Calculated properties

gallium nitride (GaN), F_{i}, defect charge of +1 / DFT-r2SCAN / Q_N (Bader, single atom at r = 1.5 Å from the defect centre) -0.81 e / Q_Ga (Bader, single atom at r = 1.9 Å from the defect centre) 1.68 e / Q_Ga (Bader, single atom at r = 2.4 Å from the defect centre) 1.64 e / Q_Ga (Bader, single atom at r = 2.5 Å from the defect centre) 1.64 e / Q_N (Bader, single atom at r = 2.5 Å from the defect centre) -1.60 e / Q_N (Bader, single atom at r = 2.6 Å from the defect centre) -1.60 e
β-silicon nitride, N_{i}, defect charge of -3 / DFT-r2SCAN / N Bader charge averaged over 3 atoms located 4.4 Å from the center of the defect -2.21 e / Q_N (Bader, single atom at r = 5.2 Å from the defect centre) -2.32 e / Si Bader charge averaged over 3 atoms located 5.2 Å from the center of the defect 3.07 e
aluminum nitride (AlN), Ga_{Al}–H_{i} complex, defect charge of -1 / DFT-r2SCAN / N Bader charge averaged over 2 atoms located 1.7 Å from the center of the defect -2.19 e / Al Bader charge averaged over 2 atoms located 2.1 Å from the center of the defect 2.42 e / Q_N (Bader, single atom at r = 2.4 Å from the defect centre) -2.40 e / Al Bader charge averaged over 2 atoms located 2.6 Å from the center of the defect 2.41 e / Bader charge of one N atom 2.8 Å from the defect center (lower value of the 2 types at that distance) -2.40 e / Bader charge of one N atom 2.8 Å from the defect center (higher value of the 2 types at that distance) -2.22 e
Mo(110) with one threefold-site O atom per two top-layer Mo atoms (2×1 periodicity), N atom (bonded to 2 C and Si, and to Mo of the surface; one of 2 alike) of intact adsorbed SiMe2(NMe2)2, surface coverage 0.89 nm⁻² / r²SCAN on r²SCAN+rVV10 geometries / Bader effective charge of nitrogen in the ground state -1.37 e / Q_Bader of N (final state, incl. core-hole charge) -1.27 e / change in adsorbate Bader electron population from the ground state to the core-hole state (overestimates electron transfer) 0.43 / range of initial-state N 1s core-level shifts among like atoms (max − min) 0.08 eV
α-cristobalite SiO2(101) slab with single (Q3) silanols at a coverage of 4.9 nm⁻², N atom (in Cl2H2MoNO; bonded to 2 H and Mo; donating an H bond to O) of the adsorbed product of the step O-MoOCl3* + NH3 → O-MoOCl2(NH2)* + HCl (earlier: MoOCl4 binds at O-H and loses Cl as HCl), surface coverage 0.61 nm⁻² / r²SCAN on r²SCAN+rVV10 geometries (remark: the product may have lower forms; less sure, as electrons probably drifted into a level that the hole pulls down) / Q_Bader of N (final state, incl. core-hole charge) -1.23 e / change in adsorbate Bader electron population from the ground state to the core-hole state (overestimates electron transfer) 0.22
bare (100) face of TiN, N atom (in C9H24HfN3; bonded to 2 C and Hf, and to Ti of the surface; one of 2 alike) of the adsorbed product of the step Hf(NEtMe)4 → Hf(NEtMe)3* + NEtMe*, surface coverage 0.86 nm⁻² / r²SCAN on r²SCAN+rVV10 geometries (remark: the product may have lower forms; the hole is probably overscreened in this small cell) / Q_Bader of N (final state, incl. core-hole charge) -1.22 e / change in adsorbate Bader electron population from the ground state to the core-hole state (overestimates electron transfer) 0.63
β-Ga2O3 (space group C2/m), N on O's site next to interstitial H, charge 0, on the O site with 3 Ga at 1.84 to 1.94 Å, atom: N with 1 H at 1.03 Å and 3 Ga at 1.88 to 1.96 Å, part of the defect / DFT-r2SCAN / ground-state partial charge on nitrogen from Bader analysis -1.53 e
Ru(0001), with a full layer of H in fcc hollows, N atom (in C5H9N2, which has no bond to the surface; bonded to 3 C; one of 2 alike) of reacted 1,3-dimethylimidazol-2-ylidene (turned into C5H9N2 (with H from the slab, with no bond to the surface)), coverage 0.99 per nm² / r²SCAN on r²SCAN+rVV10 geometries (remark: other products may be lower) / Bader effective charge of nitrogen in the ground state -1.33 e
monoclinic HfO2(-111) hydroxylated to 2.3 bridged and 2.3 terminal OH groups/nm², N atom (in C8H25N4Sn; bonded to 2 C and Sn) of reacted Sn(NMe2)4 (turned into C8H25N4Sn (with H from the slab, on Hf and O)), surface coverage 0.76 nm⁻² / r²SCAN on r²SCAN+rVV10 geometries (remark: other products may be lower) / Bader effective charge of nitrogen in the ground state -1.31 e / Q_Bader of N (final state, incl. core-hole charge) -1.21 e / change in adsorbate Bader electron population from the ground state to the core-hole state (overestimates electron transfer) 0.17
CoSi2(111) (bare, Si-Co-Si termination), N atom (in C2H6N; bonded to 2 C, and to Si of the surface) of reacted Ta(NMe2)5 (split into C8H24N4Ta (on Co and Si) and C2H6N (on Si)), surface coverage 0.91 nm⁻² / r²SCAN on r²SCAN+rVV10 geometries (remark: other products may be lower) / Bader effective charge of nitrogen in the ground state -1.51 e / Q_Bader of N (final state, incl. core-hole charge) -1.33 e / change in adsorbate Bader electron population from the ground state to the core-hole state (overestimates electron transfer) 0.50
(2×1)-reconstructed Si(100) surface with each dimer atom capped by one Cl, N atom (bonded to 2 Si of the surface) of reacted NF3 (split into N (on Si) and 3 × F (on Si)), surface coverage 0.85 nm⁻² / r²SCAN on r²SCAN+rVV10 geometries (remark: other products may be lower) / Bader effective charge of nitrogen in the ground state -2.04 e / Q_Bader of N (final state, incl. core-hole charge) -1.62 e / change in adsorbate Bader electron population from the ground state to the core-hole state (overestimates electron transfer) 0.58